Computed values

hybrid DFT (HSE06) predicts that Li3Tl (Fm-3m) has a N(E) within ~0.4 eV of EF of 0.344 states/eV per atom.

DFT (r2SCAN) gives substitutional silicon on the germanium site (Si_Ge) in Ca3PdGa3Ge2 (P31m) (1 in 6) a substitution energy E_sub of 0.38 eV.